Calculated properties

harmonic transition-state theory on rev-vdW-DF2 gives the conversion of adsorbed HCHO to adsorbed CH2 plus adsorbed oxygen on Ru(0001) covered beforehand by 1.3 DMPD per nm² (1.59 nm² cell, dmpd: 2,4-dimethylpentadienyl) (remark: this method missed its lab check on clean surfaces' barriers) a log10 of the forward rate constant in s⁻¹ (200 °C) of 2.3, a log10 of the forward rate constant in s⁻¹ (300 °C) of 4.3, a log10 of the forward rate constant in s⁻¹ (400 °C) of 5.7 and a log10 of the backward rate constant in s⁻¹ (300 °C, per site at unit coverages) of -5.4.
harmonic transition-state theory on rev-vdW-DF2 predicts that CHC(O)CHCO* dissociation to CC(O)CHCO* + H* at the (100) surface of rhodium (remark: this method missed its lab check on barriers) has a log10 of the forward rate constant in s⁻¹ (200 °C) of 7.7, a log10 of the forward rate constant in s⁻¹ (300 °C) of 8.8, a log10 of the forward rate constant in s⁻¹ (400 °C) of 9.6 and a log10 of the backward rate constant in s⁻¹ (300 °C, per site at unit coverages) of 7.1.